Relaxed structures from a DFT study of these cases:
- an O vacancy with added 2 H near the interface of amorphous HfO2 on amorphous SiO2 (model 2)
- an O vacancy near the interface of amorphous HfO2 on amorphous SiO2 (model 2)

They can include metastable forms and reference structures, such as a clean host or a free molecule. Learned potentials proposed many of the starting structures, and made any amorphous part.

A periodic cell (H2Hf40O149Si35, charge +4), relaxed in r2SCAN:
226
Lattice="11 0 0 0 11 0 0 0 24.807" pbc="T T T"
Hf 7.71 1.683 0.196
O 2.373 9.88 0.387
O 7.321 8.199 0.465
O 4.912 9.456 0.462
Hf 1.39 0.768 0.611
O 0.873 7.502 0.73
O 8.859 3.153 0.83
Hf 8.893 9.448 0.792
Hf 6.648 4.49 1.031
O 5.401 6.154 1.281
Hf 10.541 4.175 1.371
O 4.555 3.817 1.485
Hf 4.539 1.843 1.559
O 0.362 2.236 1.635
O 8.275 0.171 1.707
Hf 3.396 5.524 1.709
O 6.59 2.195 1.85
Hf 5.416 8.102 1.794
O 3.404 7.729 2.023
Hf 1.571 8.705 2.063
O 1.545 4.529 2.159
O 0.629 10.682 2.171
O 9.908 8.644 2.255
O 2.74 1.234 2.592
O 7.48 4.874 2.711
O 10.243 5.574 2.843
O 5.128 0.453 2.975
O 6.55 9.31 2.986
Hf 7.112 0.334 3.296
Hf 0.645 1.354 3.486
O 1.157 7.331 3.648
Hf 10.061 7.432 3.777
O 3.186 5.483 3.863
O 5.417 7.164 3.947
Hf 1.094 5.195 3.98
O 2.263 9.719 4.109
O 10.83 3.161 4.246
Hf 3.604 0.258 4.3
Hf 7.331 5.49 4.502
O 8.186 7.362 4.463
O 7.54 1.796 4.674
O 10.207 0.725 4.84
O 7.896 10.153 4.924
O 4.349 2.015 5.05
O 5.591 4.477 5
Hf 6.5 8.629 4.974
O 1.917 1.365 5.09
O 10.654 8.905 5.206
Hf 4.396 6.096 5.309
O 4.909 9.981 5.303
O 10.693 6.039 5.358
O 8.181 4.092 5.527
Hf 9.423 2.552 5.624
O 1.733 4.425 5.827
Hf 1.607 8.926 5.797
Hf 6.111 2.656 5.851
O 3.016 7.442 6.137
Hf 9.457 10.334 6.148
Hf 2.774 2.786 6.24
O 6.496 6.68 6.155
O 2.771 10.351 6.879
O 5.924 0.933 7.037
Hf 0.147 5.463 7.126
O 6.406 8.956 7.058
O 8.805 1.025 7.155
O 4.476 3.254 7.168
O 10.126 3.674 7.325
O 4.465 5.738 7.533
O 0.278 10.105 7.453
Hf 4.861 10.178 7.454
O 0.959 7.434 7.642
O 8.977 8.834 7.622
O 7.144 3.256 7.75
Hf 7.527 7.351 7.764
O 2.135 2.121 8.016
O 9.413 6.242 8.016
Hf 2.961 6.811 8.138
O 1.86 4.978 8.315
Hf 1.66 0.145 8.579
Hf 7.249 1.27 8.639
Hf 5.462 4.172 8.608
O 3.99 8.47 8.683
Hf 10.61 8.538 8.786
Hf 8.796 4.296 8.874
O 7.049 5.542 8.851
O 5.992 10.653 9.159
O 3.488 10.959 9.381
O 5.546 2.313 9.591
Hf 1.417 3.437 9.553
O 6.905 8.003 9.565
O 0.448 1.508 9.716
O 8.747 2.451 9.68
O 10.739 4.551 9.797
O 1.475 9.38 9.852
O 7.996 0.184 10.341
O 2.502 6.869 10.335
O 10.11 9.952 10.257
O 5.103 4.968 10.392
H 1.521 6.843 10.369
O 10.737 7.342 10.461
Hf 3.419 8.885 10.598
Hf 4.546 1.041 10.801
Hf 9.827 0.983 10.819
Hf 6.768 9.65 10.75
O 8.509 5.457 10.932
Hf 6.622 6.391 10.865
O 2.41 4.236 11.005
O 4.705 7.385 11.239
O 4.876 10.056 11.386
Hf 10.354 5.467 11.548
O 2.797 1.483 11.662
Hf 3.753 5.572 11.827
Hf 0.187 9.008 11.802
O 7.586 7.977 11.919
O 9.948 3.366 11.961
O 0.394 0.317 12.182
O 5.967 1.288 12.195
O 2.169 9.049 12.517
O 8.611 1.348 12.707
O 5.969 5.758 12.729
Si 1.698 1.109 12.819
O 0.239 7.073 12.807
O 7.224 10.133 12.906
O 9.651 9.239 13.007
Si 7.112 0.748 13.14
Si 8.943 2.921 13.135
O 7.509 3.649 13.13
O 4.678 3.788 13.113
Si 8.145 8.768 13.226
O 2.65 6.094 13.38
O 1.239 2.435 13.628
H 4.221 3.111 13.627
Si 6.156 4.422 13.599
O 0.304 4.865 13.602
O 2.455 0.187 13.913
Si 1.155 6.269 13.911
Si 2.399 9.588 14.093
O 9.759 2.979 14.528
Si 0.319 3.447 14.474
O 7.815 8.011 14.574
O 6.936 1.11 14.674
O 3.741 8.968 14.693
O 1.131 9.236 15.05
O 6.208 4.542 15.177
O 1.081 6.726 15.445
O 8.453 5.803 15.845
O 5.933 9.935 15.758
Si 6.1 0.519 15.938
O 0.897 3.873 15.891
O 4.626 1.201 15.976
Si 8.483 7.443 15.956
O 9.94 8.084 16.015
Si 4.64 8.987 16.043
Si 0.543 8.123 16.109
O 5.157 7.498 16.348
Si 7.264 4.814 16.396
O 7.762 3.411 16.993
O 2.626 2.425 17.051
O 7.593 7.873 17.227
O 6.907 0.94 17.264
O 3.813 9.538 17.307
Si 4.093 1.887 17.371
Si 1.395 3.41 17.367
O 6.442 5.555 17.557
Si 6.171 7.134 17.57
O 0.934 8.322 17.654
O 5.261 2.939 17.785
Si 6.813 2.443 17.897
O 0.102 2.75 18.093
O 1.977 4.569 18.345
O 4.014 0.822 18.572
Si 3.6 10.281 18.741
O 5.554 7.56 18.951
Si 0.832 9.129 19.085
O 10.511 10.068 19.148
O 2.06 10.156 19.133
O 7.292 2.39 19.414
O 9.549 4.413 19.537
Si 10.57 3.135 19.585
O 4.486 9.683 19.94
Si 2.096 4.465 19.978
O 8.162 10.97 20.163
O 9.754 1.947 20.286
Si 5.205 8.305 20.322
Si 8.191 1.55 20.449
O 0.847 8.186 20.404
Si 9.491 10.071 20.398
O 0.895 3.473 20.459
O 3.529 3.885 20.452
O 7.846 6.308 20.54
O 1.89 5.897 20.639
O 9.064 8.546 20.561
Si 9.075 5.283 20.824
O 4.307 7.314 21.208
O 6.544 8.598 21.16
O 10.334 6.149 21.286
Si 0.779 6.844 21.318
Si 7.903 7.749 21.291
O 5.975 4.044 21.559
Si 4.382 3.924 21.822
O 10.18 10.559 21.785
O 7.607 1.932 21.925
O 8.563 4.331 22.037
Si 7.243 3.47 22.37
O 4.178 2.448 22.533
O 3.967 5.238 22.699
Si 4.351 6.835 22.748
O 1.099 7.014 22.895
O 8.254 7.592 22.876
O 3.851 10.722 23.157
O 5.824 6.893 23.416
Si 10.142 10.733 23.366
O 3.531 8.027 23.535
Si 4.218 1.246 23.586
O 0.273 0.784 23.837
O 8.677 0.183 24.007
O 6.884 3.327 23.956
Si 7.293 7.053 24.056
O 10.299 9.37 24.248
Si 3.671 9.478 24.237
Si 1.116 6.374 24.391
O 5.529 1.206 24.581
O 0.021 5.177 24.599
O 3.133 1.651 24.785
O 7.774 5.712 24.76
O 2.576 5.762 24.785

A periodic cell (H2Hf40O149Si35, charge +4), relaxed in r2SCAN:
226
Lattice="11 0 0 0 11 0 0 0 24.807" pbc="T T T"
O 7.858 5.736 0.046
Hf 7.755 1.712 0.146
O 2.386 9.888 0.336
O 7.335 8.225 0.502
O 4.92 9.479 0.483
Hf 1.451 0.825 0.591
O 0.886 7.483 0.709
O 8.918 3.16 0.788
Hf 8.92 9.485 0.757
Hf 6.687 4.494 1.068
Hf 10.559 4.221 1.35
O 5.455 6.172 1.367
Hf 4.596 1.869 1.487
O 4.577 3.836 1.456
O 0.406 2.295 1.595
O 8.284 0.196 1.696
Hf 3.428 5.547 1.713
O 6.639 2.262 1.782
Hf 5.418 8.133 1.833
O 3.399 7.734 1.982
Hf 1.57 8.749 1.988
O 1.56 4.588 2.147
O 0.639 10.735 2.121
O 9.972 8.703 2.218
O 2.798 1.245 2.478
O 7.535 4.808 2.753
O 10.276 5.663 2.812
O 5.2 0.577 2.986
O 6.512 9.391 3.016
Hf 7.163 0.394 3.316
Hf 0.58 1.393 3.446
O 1.188 7.434 3.692
Hf 10.036 7.494 3.754
O 3.215 5.49 3.87
Hf 1.105 5.258 3.961
O 5.337 7.256 3.981
O 2.335 9.719 3.951
Hf 3.596 0.295 4.196
O 10.811 3.199 4.205
O 8.145 7.428 4.378
Hf 7.376 5.518 4.513
O 7.526 1.953 4.689
O 10.129 0.777 4.773
O 1.898 1.347 4.974
O 4.289 2.038 5.034
Hf 6.439 8.692 5.002
O 7.832 10.228 4.97
O 5.659 4.485 5.053
O 10.65 8.985 5.195
Hf 4.421 6.091 5.342
O 10.719 6.163 5.318
O 4.835 10.041 5.308
Hf 1.644 8.788 5.548
Hf 9.403 2.629 5.629
O 8.445 4.34 5.564
O 1.672 4.433 5.765
Hf 6.004 2.614 5.884
O 6.49 6.709 6.13
O 2.99 7.358 6.118
Hf 9.446 10.409 6.147
Hf 2.696 2.801 6.167
O 2.589 10.172 6.837
O 5.901 0.916 7.026
O 8.79 1.105 7.116
Hf 0.07 5.551 7.094
O 6.252 8.939 7.093
O 4.36 3.264 7.203
O 10.177 3.706 7.412
Hf 4.729 10.212 7.472
O 4.441 5.777 7.627
O 0.9 7.509 7.631
O 8.85 8.846 7.56
O 0.036 10.209 7.615
O 7.104 3.287 7.694
O 1.851 2.071 7.791
Hf 7.412 7.37 7.796
O 9.39 6.316 8.069
O 1.744 5.021 8.215
Hf 2.878 6.838 8.178
Hf 1.621 0.085 8.565
Hf 7.229 1.29 8.627
Hf 5.429 4.179 8.633
Hf 10.486 8.579 8.705
O 3.891 8.516 8.777
Hf 8.767 4.32 8.895
O 7.017 5.545 8.85
O 3.556 0.296 8.993
O 5.96 10.693 9.174
Hf 1.286 3.371 9.322
O 5.606 2.33 9.576
O 6.789 8.004 9.596
O 0.418 1.458 9.728
O 8.724 2.464 9.68
O 10.716 4.509 9.891
O 1.55 9.47 9.959
O 8.036 0.144 10.252
O 2.49 6.724 10.287
H 0.842 6.99 10.302
O 10.071 9.833 10.318
O 10.888 7.288 10.401
O 5.198 4.888 10.508
Hf 4.529 0.975 10.655
O 2.55 3.927 10.671
Hf 6.74 9.66 10.742
Hf 9.796 0.975 10.82
Hf 3.37 8.627 10.751
O 8.504 5.375 10.876
Hf 6.615 6.363 10.957
O 4.773 9.965 11.259
O 4.7 7.218 11.438
O 2.82 1.277 11.625
Hf 10.266 5.282 11.642
Hf 3.546 5.429 11.587
O 7.701 7.994 11.84
Hf 0.17 9.03 11.851
O 6.003 1.139 12.046
O 9.9 3.221 12.021
O 0.382 0.253 12.195
O 2.135 8.933 12.612
O 8.604 1.192 12.744
Si 1.725 1.024 12.794
O 0.143 6.972 12.785
O 6.555 5.778 12.852
O 7.165 10.044 12.914
Si 7.057 0.664 13.118
O 4.774 3.959 13.078
O 9.661 9.244 13.083
Si 8.957 2.733 13.245
O 2.522 5.841 13.241
Si 8.159 8.726 13.217
O 7.529 3.437 13.309
O 1.313 2.416 13.535
Si 6.286 4.444 13.648
H 4.246 3.462 13.716
O 0.184 4.775 13.667
O 2.426 0.124 13.944
Si 1.093 6.174 13.871
Si 2.378 9.533 14.163
Si 0.372 3.327 14.476
O 6.813 1.046 14.634
O 9.856 2.741 14.584
O 7.82 7.949 14.553
O 3.718 8.9 14.757
O 1.109 9.221 15.123
O 6.172 4.505 15.235
O 1.135 6.694 15.387
O 8.436 5.73 15.845
O 5.927 9.86 15.784
Si 6.061 0.449 15.946
O 1.006 3.771 15.862
Si 8.48 7.369 15.931
O 4.578 1.097 16.039
O 9.953 7.967 15.996
Si 0.547 8.048 16.116
Si 4.64 8.912 16.091
Si 7.248 4.764 16.434
O 5.161 7.424 16.393
O 7.763 3.358 17.011
O 6.916 0.891 17.238
O 2.605 2.305 17.182
O 7.614 7.823 17.21
Si 4.093 1.798 17.441
Si 1.415 3.36 17.382
O 3.836 9.46 17.369
O 6.471 5.513 17.624
Si 6.204 7.094 17.602
O 0.921 8.236 17.668
O 5.259 2.872 17.797
Si 6.814 2.38 17.899
O 0.07 2.779 18.078
O 2.002 4.548 18.319
O 4.082 0.738 18.651
Si 3.597 10.214 18.791
O 5.63 7.582 18.981
Si 0.822 9.099 19.068
O 10.489 10.023 19.129
O 2.031 10.15 19.088
O 7.28 2.334 19.421
O 9.542 4.435 19.546
Si 10.563 3.156 19.58
Si 2.116 4.462 19.954
O 4.399 9.583 20.029
O 8.184 10.963 20.209
O 9.757 1.964 20.286
O 0.903 3.484 20.436
O 3.546 3.882 20.433
O 0.865 8.19 20.409
Si 5.224 8.257 20.37
Si 9.518 10.067 20.417
Si 8.203 1.545 20.471
O 1.912 5.901 20.602
O 7.86 6.331 20.584
O 9.084 8.554 20.64
Si 9.093 5.305 20.841
O 4.391 7.192 21.232
O 6.545 8.606 21.223
O 10.365 6.151 21.299
Si 0.812 6.841 21.308
Si 7.911 7.763 21.352
O 6.008 4.055 21.526
Si 4.416 3.899 21.792
O 10.252 10.585 21.768
O 7.634 1.951 21.951
O 8.59 4.348 22.054
O 4.25 2.396 22.449
Si 7.262 3.498 22.37
O 3.993 5.171 22.725
Si 4.398 6.766 22.787
O 1.162 7.01 22.878
O 8.264 7.597 22.934
O 3.913 10.69 23.124
Si 10.207 10.747 23.352
Si 4.284 1.218 23.528
O 5.861 6.801 23.488
O 3.602 8.009 23.529
O 0.322 0.81 23.822
O 8.733 0.185 23.998
O 6.9 3.378 23.955
Si 7.325 7.044 24.124
O 10.348 9.38 24.229
Si 3.71 9.468 24.221
Si 1.164 6.365 24.37
O 5.596 1.197 24.524
O 0.074 5.162 24.557
O 3.198 1.657 24.708
O 2.628 5.774 24.774

A periodic cell (H2Hf40O149Si35, charge +3, net moment 1 μB), relaxed in r2SCAN:
226
Lattice="11 0 0 0 11 0 0 0 24.807" pbc="T T T"
Hf 7.697 1.693 0.221
O 4.907 9.44 0.45
O 2.366 9.879 0.38
O 7.31 8.189 0.455
Hf 1.379 0.761 0.622
O 0.844 7.525 0.732
Hf 8.858 9.45 0.824
O 8.837 3.169 0.852
Hf 6.624 4.488 1.041
O 5.372 6.154 1.247
Hf 10.53 4.179 1.386
O 4.524 3.823 1.478
Hf 4.52 1.847 1.565
O 0.341 2.226 1.629
O 8.252 0.19 1.722
Hf 3.372 5.529 1.703
O 6.561 2.239 1.849
Hf 5.404 8.089 1.794
O 3.392 7.738 2.014
O 1.529 4.524 2.15
Hf 1.563 8.703 2.082
O 0.611 10.668 2.17
O 9.841 8.635 2.286
O 2.726 1.22 2.577
O 7.439 4.94 2.708
O 10.216 5.564 2.853
O 5.119 0.444 2.964
O 6.561 9.292 2.971
Hf 7.096 0.32 3.323
Hf 0.616 1.352 3.494
O 1.129 7.313 3.599
O 3.171 5.512 3.836
Hf 10.049 7.422 3.808
O 5.397 7.158 3.923
Hf 1.089 5.191 3.983
O 2.243 9.709 4.13
O 10.822 3.162 4.235
Hf 3.587 0.249 4.297
Hf 7.282 5.495 4.522
O 8.186 7.348 4.551
O 7.507 1.788 4.673
O 10.183 0.728 4.832
O 7.883 10.143 4.922
O 4.335 1.999 5.046
O 5.546 4.473 5.01
Hf 6.471 8.621 4.969
O 1.899 1.358 5.071
O 10.654 8.911 5.211
Hf 4.36 6.103 5.32
O 4.897 9.976 5.288
O 10.715 6.043 5.36
O 8.137 4.08 5.512
Hf 9.41 2.561 5.633
O 1.77 4.428 5.803
Hf 6.094 2.653 5.867
Hf 1.59 8.97 5.859
O 6.403 6.699 6.136
O 2.994 7.466 6.138
Hf 2.759 2.776 6.237
Hf 9.441 10.335 6.159
O 2.777 10.394 6.886
O 5.913 0.924 7.035
O 6.407 8.967 7.041
O 8.791 1.029 7.139
O 4.451 3.225 7.182
Hf 0.11 5.461 7.151
O 10.129 3.666 7.267
O 0.287 10.135 7.45
O 4.412 5.723 7.535
Hf 4.859 10.183 7.459
O 8.978 8.863 7.634
O 7.108 3.241 7.747
Hf 7.52 7.354 7.733
O 0.938 7.474 7.655
O 2.067 2.142 7.996
O 9.381 6.26 7.961
Hf 2.93 6.825 8.14
O 1.83 5.018 8.287
Hf 1.652 0.173 8.613
Hf 5.446 4.168 8.608
Hf 7.238 1.268 8.652
O 6.997 5.569 8.737
O 3.972 8.487 8.681
Hf 10.594 8.561 8.819
Hf 8.779 4.327 8.921
O 6.009 10.622 9.143
O 3.488 10.997 9.393
Hf 1.379 3.478 9.546
O 5.556 2.296 9.601
O 6.965 8.005 9.55
O 8.748 2.431 9.655
O 10.693 4.557 9.715
O 0.479 1.524 9.761
O 1.484 9.373 9.871
O 2.524 6.835 10.344
O 10.143 10.031 10.25
O 7.983 0.192 10.373
O 5.233 4.937 10.427
H 1.565 6.656 10.439
O 10.601 7.428 10.515
Hf 3.435 8.877 10.613
O 8.489 5.371 10.745
Hf 6.776 9.64 10.747
Hf 9.825 1.026 10.83
Hf 4.543 1.058 10.833
Hf 6.715 6.367 10.835
O 2.621 4.154 10.863
O 4.728 7.388 11.195
O 4.886 10.065 11.385
Hf 10.402 5.54 11.643
O 2.824 1.465 11.739
Hf 3.814 5.559 11.771
Hf 0.206 9.047 11.805
O 9.997 3.365 11.949
O 7.619 7.978 11.911
O 0.401 0.334 12.22
O 5.971 1.293 12.226
O 2.2 9.091 12.527
O 8.631 1.371 12.719
O 6.021 5.793 12.725
O 0.366 7.12 12.82
Si 1.7 1.116 12.868
O 7.247 10.134 12.909
O 9.676 9.247 13.024
Si 7.138 0.752 13.143
Si 8.972 2.96 13.116
O 7.525 3.655 13.113
O 4.72 3.801 13.074
Si 8.172 8.767 13.218
O 2.748 6.046 13.375
H 4.261 3.117 13.574
Si 6.185 4.446 13.573
O 0.363 4.898 13.619
O 1.255 2.454 13.668
Si 1.263 6.278 13.903
O 2.441 0.204 13.986
Si 2.407 9.603 14.109
O 9.768 3.029 14.524
Si 0.331 3.481 14.485
O 7.837 8.021 14.577
O 6.966 1.095 14.686
O 3.752 8.969 14.698
O 1.144 9.239 15.07
O 6.212 4.533 15.159
O 1.193 6.732 15.445
O 8.458 5.782 15.83
O 5.944 9.928 15.772
Si 6.116 0.512 15.937
O 0.887 3.892 15.919
Si 8.507 7.419 15.937
O 4.641 1.195 15.975
O 9.983 8.012 16.004
Si 4.651 8.979 16.043
Si 0.583 8.098 16.106
O 5.175 7.492 16.345
Si 7.266 4.8 16.374
O 2.639 2.438 17.049
O 7.763 3.399 16.98
O 7.623 7.852 17.217
O 6.911 0.93 17.273
O 3.817 9.522 17.308
Si 4.101 1.882 17.364
Si 1.401 3.409 17.377
O 6.452 5.543 17.544
Si 6.197 7.125 17.558
O 0.942 8.309 17.661
O 5.266 2.93 17.791
Si 6.82 2.437 17.891
O 0.122 2.726 18.11
O 1.972 4.565 18.365
O 4.008 0.814 18.564
Si 3.604 10.271 18.737
O 5.58 7.557 18.94
Si 0.836 9.119 19.086
O 2.066 10.144 19.139
O 10.518 10.063 19.159
O 7.308 2.39 19.406
O 9.553 4.394 19.532
Si 10.577 3.118 19.594
O 4.496 9.675 19.932
Si 2.092 4.459 19.997
O 8.163 10.961 20.151
O 9.759 1.932 20.295
Si 5.213 8.294 20.31
Si 8.192 1.54 20.444
O 0.846 8.176 20.405
Si 9.488 10.059 20.402
O 0.893 3.466 20.478
O 3.527 3.879 20.463
O 7.844 6.292 20.529
O 9.061 8.531 20.548
O 1.887 5.888 20.666
Si 9.072 5.267 20.816
O 4.309 7.3 21.189
O 6.548 8.587 21.154
O 10.328 6.137 21.274
Si 0.768 6.841 21.326
Si 7.904 7.733 21.285
O 5.974 4.041 21.558
Si 4.383 3.922 21.832
O 10.154 10.539 21.8
O 7.596 1.92 21.912
O 8.562 4.313 22.028
Si 7.24 3.456 22.368
O 4.181 2.447 22.54
O 3.967 5.239 22.703
Si 4.346 6.838 22.738
O 1.063 7.028 22.902
O 8.254 7.57 22.866
O 3.847 10.722 23.155
O 5.819 6.909 23.395
Si 10.114 10.726 23.384
O 3.517 8.033 23.509
Si 4.21 1.243 23.596
O 0.262 0.761 23.842
O 6.879 3.314 23.949
O 8.656 0.205 24.012
Si 7.285 7.046 24.047
Si 3.662 9.474 24.234
O 10.249 9.362 24.266
Si 1.082 6.39 24.402
O 5.516 1.201 24.594
O 10.988 5.194 24.61
O 7.746 5.695 24.742
O 3.118 1.652 24.782
O 2.544 5.779 24.778

A periodic cell (H2Hf40O149Si35, charge +2, net moment 2 μB), relaxed in r2SCAN:
226
Lattice="11 0 0 0 11 0 0 0 24.807" pbc="T T T"
Hf 7.689 1.669 0.217
O 2.34 9.871 0.382
O 7.319 8.19 0.468
O 4.891 9.433 0.461
Hf 1.361 0.763 0.653
O 0.848 7.489 0.7
O 8.849 3.133 0.801
Hf 8.864 9.437 0.891
Hf 6.6 4.473 1.029
O 5.394 6.159 1.32
Hf 10.524 4.149 1.386
O 4.521 3.818 1.469
Hf 4.487 1.837 1.559
O 8.297 0.209 1.728
O 0.32 2.217 1.659
Hf 3.373 5.536 1.727
O 6.546 2.184 1.842
Hf 5.391 8.109 1.847
O 3.362 7.727 2.001
Hf 1.505 8.681 2.072
O 1.537 4.516 2.152
O 0.595 10.664 2.175
O 9.975 8.628 2.273
O 2.705 1.221 2.566
O 7.45 4.743 2.698
O 10.216 5.533 2.846
O 5.077 0.424 2.937
O 6.608 9.331 2.927
Hf 7.066 0.354 3.288
Hf 0.589 1.322 3.538
O 1.129 7.281 3.584
Hf 10.037 7.4 3.813
O 3.176 5.492 3.864
O 5.311 7.292 3.94
Hf 1.082 5.182 3.979
O 2.198 9.719 4.146
O 8.095 7.291 4.152
Hf 3.585 0.233 4.306
O 10.804 3.128 4.251
Hf 7.319 5.435 4.474
O 7.499 1.821 4.662
O 10.19 0.687 4.886
O 7.876 10.234 4.869
O 4.329 2.008 5.031
O 5.556 4.491 4.973
Hf 6.585 8.627 4.992
O 1.903 1.364 5.078
O 10.681 6.035 5.35
Hf 4.397 6.158 5.303
O 10.609 8.854 5.257
O 4.921 10.03 5.285
O 8.19 4.088 5.525
Hf 9.403 2.514 5.661
Hf 6.082 2.666 5.848
O 1.717 4.422 5.81
Hf 1.567 8.976 5.883
O 6.51 6.68 6.055
O 2.98 7.477 6.134
Hf 2.755 2.794 6.226
Hf 9.363 10.237 6.198
O 2.764 10.402 6.883
O 5.911 0.957 7.033
Hf 0.128 5.467 7.141
O 6.294 8.939 7.078
O 8.77 1.008 7.153
O 4.447 3.278 7.157
O 10.14 3.675 7.291
Hf 4.841 10.221 7.44
O 4.46 5.782 7.507
O 0.296 10.114 7.459
O 7.12 3.258 7.729
Hf 7.56 7.42 7.679
O 0.95 7.472 7.664
O 8.949 8.991 7.867
O 2.072 2.147 7.985
O 9.427 6.31 7.965
Hf 2.947 6.84 8.132
O 1.861 5.02 8.281
Hf 1.64 0.183 8.603
Hf 7.247 1.297 8.64
Hf 5.467 4.208 8.576
O 7.027 5.593 8.718
O 3.94 8.511 8.695
Hf 8.792 4.359 8.906
Hf 10.619 8.563 8.862
O 5.981 10.686 9.157
O 3.463 0.017 9.399
Hf 1.385 3.494 9.538
O 6.92 8.029 9.542
O 5.55 2.346 9.592
O 8.75 2.465 9.656
O 10.711 4.58 9.732
O 0.485 1.542 9.76
O 1.478 9.384 9.898
O 2.525 6.838 10.348
O 10.16 10.059 10.306
O 7.994 0.216 10.356
O 5.209 4.992 10.381
H 1.569 6.645 10.443
O 10.592 7.449 10.563
Hf 3.434 8.888 10.621
O 8.499 5.395 10.743
Hf 6.784 9.658 10.719
Hf 4.564 1.064 10.797
Hf 9.83 1.051 10.828
Hf 6.721 6.395 10.796
O 2.592 4.168 10.886
O 4.716 7.405 11.223
O 4.895 10.073 11.378
Hf 10.403 5.565 11.652
O 2.866 1.469 11.764
Hf 3.817 5.575 11.765
Hf 0.208 9.079 11.835
O 7.633 7.99 11.9
O 10.012 3.364 11.951
O 0.42 0.358 12.238
O 5.981 1.31 12.213
O 2.203 9.106 12.55
O 8.638 1.375 12.725
O 6.029 5.794 12.7
Si 1.728 1.128 12.876
O 0.37 7.137 12.85
O 7.247 10.142 12.901
O 4.732 3.807 13.044
Si 7.14 0.758 13.13
Si 8.985 2.964 13.114
O 7.537 3.656 13.118
O 9.677 9.262 13.062
Si 8.171 8.775 13.211
O 2.763 6.06 13.388
H 4.295 3.064 13.474
Si 6.192 4.452 13.549
O 0.38 4.906 13.625
O 1.284 2.467 13.676
Si 1.277 6.287 13.911
O 2.447 0.215 14.012
Si 2.41 9.614 14.124
O 9.783 3.031 14.523
Si 0.345 3.487 14.479
O 7.83 8.028 14.573
O 6.958 1.09 14.677
O 3.754 8.973 14.71
O 6.207 4.543 15.14
O 1.151 9.248 15.095
O 1.202 6.734 15.46
O 8.455 5.784 15.823
O 5.952 9.917 15.785
Si 6.12 0.504 15.93
O 0.891 3.888 15.922
Si 8.504 7.421 15.926
O 4.641 1.176 15.981
O 9.982 8.01 16.007
Si 4.653 8.975 16.05
Si 0.583 8.098 16.113
Si 7.26 4.801 16.355
O 5.171 7.487 16.354
O 7.756 3.398 16.962
O 2.636 2.411 17.051
O 7.623 7.846 17.215
O 6.919 0.927 17.264
O 3.819 9.514 17.318
Si 4.102 1.866 17.366
Si 1.404 3.393 17.371
O 6.451 5.536 17.536
Si 6.199 7.118 17.561
O 0.933 8.305 17.674
O 5.267 2.919 17.789
Si 6.825 2.433 17.88
O 0.123 2.715 18.109
O 1.983 4.547 18.355
O 4.015 0.804 18.573
Si 3.607 10.261 18.745
O 5.585 7.541 18.948
Si 0.836 9.114 19.099
O 2.069 10.137 19.146
O 10.521 10.06 19.18
O 7.322 2.384 19.392
O 9.554 4.384 19.531
Si 10.579 3.11 19.593
O 4.5 9.66 19.937
Si 2.099 4.449 19.985
O 8.168 10.954 20.157
O 9.764 1.923 20.296
Si 5.216 8.279 20.319
Si 8.196 1.535 20.441
O 0.849 8.172 20.418
Si 9.49 10.05 20.424
O 0.897 3.459 20.473
O 3.53 3.871 20.455
O 7.846 6.285 20.524
O 1.888 5.886 20.631
O 9.06 8.522 20.558
Si 9.071 5.258 20.814
O 4.315 7.289 21.201
O 6.55 8.577 21.159
O 10.331 6.127 21.264
Si 0.775 6.823 21.322
Si 7.904 7.719 21.295
O 5.97 4.029 21.549
Si 4.381 3.909 21.83
O 10.152 10.523 21.822
O 7.593 1.917 21.902
O 8.557 4.306 22.024
Si 7.234 3.449 22.368
O 4.166 2.432 22.526
O 3.966 5.228 22.696
Si 4.342 6.83 22.755
O 1.085 6.977 22.893
O 8.246 7.545 22.871
O 3.827 10.707 23.157
O 5.812 6.895 23.422
Si 10.084 10.711 23.41
O 3.507 8.025 23.512
Si 4.188 1.23 23.592
O 0.222 0.752 23.877
O 6.862 3.307 23.942
O 8.61 0.176 23.994
Si 7.282 7.045 24.072
O 10.217 9.349 24.294
Si 3.644 9.465 24.252
Si 1.103 6.342 24.398
O 5.494 1.196 24.581
O 0.015 5.141 24.597
O 3.094 1.649 24.768
O 2.57 5.75 24.779
O 7.745 5.692 24.76
